| crystal | symmetry | theory | computed E_g,dir − E_g (G0W0, no excitonic effects) [eV] |
|---|---|---|---|
| CsAs4O6Cl | P6/mmm | G₀W₀@r2SCAN | 0.08 |